Simulation summary

With r2SCAN, we obtain for the (10-10) face of Ni7Co (space group P-6m2, no. 187) (terminated by 2 Ni, with CoNi beneath) a vacuum work function of 4.79 eV.